NbCoPb (space group F-43m) | GGA-PBEsol | lattice constant a: 5.977 Å | density: 11.17 g/cm³ | mean distance to the nearest neighbour: 2.588 Å | shortest distance from Nb to its first shell of neighbours: 2.588 Å | longest distance from Nb to its first shell of neighbours: 2.588 Å
PbCuOS (space group Pmmm) | r²SCAN (remark: doubtful) | density of states within about 0.2 eV of the Fermi level: 0.348 states/eV per atom